Computed values

Crystal, Case, Method, Remark, log10 of the reactive sticking coefficient at 250 °C
hydroxylated m-ZrO2(-111) slab carrying 4.5 bridging OH per nm², "reaction O-H* + Zr(NMe2)4 → O-Zr(NMe2)3* + HNMe2 (Zr(NMe2)4 = tetrakis(dimethylamido)zirconium) at a full inhibitor layer of (dimethylamino)trimethylsilane (bound by SiMe3(NMe2) + H* → SiC3H9* + C2H7N; 3.0 per nm²), 1.33 nm² cell, gas at 10 Pa", transition-state theory on optB88-vdW//r2SCAN+rVV10, not checked against measurements; a higher saddle may lie on the way; no saddle was found; the products lie above the transition state; with estimated vibrations, -38.8